Calculated properties

Sr2HfZrO6 in P4/mmm by DFT-PBEsol -> volumetric mass density 6.445 g/cm³, nearest-neighbor distance averaged over all atoms 2.224 Å, unit-cell parameter a 4.115 Å, length of lattice vector c 8.232 Å, average Zr-site bond length (6 nearest neighbors) 2.061 Å